Calculated properties

WMoS3Te, freestanding sheet by GLLB-SC (remark: doubtful) => hole effective mass (harmonic mean over directions) 3.019 m0
Al3MoC4 (R-3m) by DFT (r2SCAN) => density 4.781 g/cm³, average distance from each atom to its closest neighbor 2.112 Å, lattice parameter a 2.978 Å, cell length c 30.51 Å, mean Al-site bond distance (CN = 6) 2.138 Å